First-principles data

Calculations on hexagonal Tb3YN2 in #194 with r²SCAN yield a bulk modulus of 82 GPa.

Calculations on the (20-21) hexagonal BeTaN2 surface in #186 with r²SCAN yield a surface formation energy of 1.55 J m⁻².

With r2SCAN with the gap of HSE06, with independent particles, we obtain for Ta3V2Ir5Ge5 in I-4m2 a k_film(365 nm) of 2.36 and an index of refraction of the film at 365 nm of 3.93.

With HSE, we obtain for Ag2Ga2TeS3 in C2 a computed direct band gap of 1.91 eV.

Calculations on cubic Ag3PSe4 in #215 (no spin) with r2SCAN+rVV10 yield a formation energy from the elements of -0.07 eV atom⁻¹.

Calculations on Sr2Ir in Fm-3m with r²SCAN yield a shear modulus of 17 GPa and a Young's modulus E of 45 GPa.

With HSE, we obtain for monoclinic La6(B3O9)(BO3)3 in #6 a computed bandgap energy of 6.33 eV.

Calculations on triclinic Co3Si4O10Cl2 in #2 with r2SCAN+U+rVV10 yield a formation energy from the elements of -2.38 eV atom⁻¹.